Simulation summary

formula; case; method; remark; result
bare molybdenum(110); "reaction Mo(NtBu)2(NMe2)2 → Mo(NtBu)2(NMe2)* + NMe2* (Mo(NtBu)2(NMe2)2 = bis(tert-butylimido)bis(dimethylamido)molybdenum) at a full inhibitor layer of pyridine (bound by pyridine → C5H4N* + ½ H2; 4.6 per nm²), less one molecule per cell,, lateral cell area 1.54 nm², under 10 Pa of gas"; transition-state theory on r2SCAN+rVV10; "not checked against measurements; from a constrained structure, not a true saddle; its electronic state is in doubt; the top may be a constrained point on the way into the layer; with estimated vibrations"; "log10(r_net / s⁻¹) per site at 150 °C, competing reactions neglected -22.1; log10(r_net / s⁻¹) per site at 250 °C, competing reactions neglected -19.1; log10(r_net / s⁻¹) per site at 350 °C, competing reactions neglected -17.6"
amorphous Si₃N₄, surface groups: 4.3 NH₂/nm² + 4.3 NH/nm²; "reaction N-H* + HfCl4 → N-HfCl3* + HCl at a full inhibitor layer of butyltrihydroxysilane (bound by Si(nBu)(OH)3 + NH2* → SiC4H11O3* + NH3; 3.4 per nm²), lateral cell area 1.16 nm², under 10 Pa of gas"; transition-state theory on HSE06-D3(BJ)//r2SCAN+rVV10; "not checked against measurements; an unconfirmed saddle; its edge-sharing tetrahedra may be unusually reactive; one patch of a glass that a learned potential made; the separated products may be too high; the slab has a lower form; with estimated vibrations"; "log10(r_net / s⁻¹) per site at 150 °C, competing reactions neglected -16.2; log10(r_net / s⁻¹) per site at 250 °C, competing reactions neglected -13.5; log10(r_net / s⁻¹) per site at 350 °C, competing reactions neglected -11.6"
amorphous HfO₂ film surface with an areal OH density of 6.7/nm²; "reaction BuCCH → C6H9* + H* (by C-H scission; BuCCH = 1-hexyne), lateral cell area 1.19 nm², under 10 Pa of gas"; transition-state theory on optB88-vdW//r2SCAN+rVV10; "r2SCAN+rVV10 missed its lab check on sticking probabilities; one patch of a glass that a learned potential made; the product can fall back, so it assumes a further step that takes 1 s; with estimated vibrations"; "log10(r_net / s⁻¹) per site at 150 °C, competing reactions neglected -12.3; log10(r_net / s⁻¹) per site at 250 °C, competing reactions neglected -12.7; log10(r_net / s⁻¹) per site at 350 °C, competing reactions neglected -13.1; log10(r_net / s⁻¹) per site at 450 °C, competing reactions neglected -13.3"
amorphous SiO₂ film surface with an areal OH density of 4.1/nm²; "reaction [C6H4N3]* + Ru(EtCp)2 → EtCp* + [C6H4N3]Ru(EtCp) (Ru(EtCp)2 = bis(ethylcyclopentadienyl)ruthenium) at a full inhibitor layer of benzotriazole (bound by benzotriazole + OH* → C6H4N3* + H2O; 2.1 per nm²), lateral cell area 1.45 nm², under 10 Pa of gas"; transition-state theory on ωB97M-V//r2SCAN+rVV10; "not checked against measurements; a higher saddle may lie on the way; from a constrained structure, not a true saddle; one patch of a glass that a learned potential made; the slab has a lower form; with estimated vibrations"; "log10(r_net / s⁻¹) per site at 150 °C, competing reactions neglected -46.1; log10(r_net / s⁻¹) per site at 250 °C, competing reactions neglected -38.0; log10(r_net / s⁻¹) per site at 350 °C, competing reactions neglected -32.4"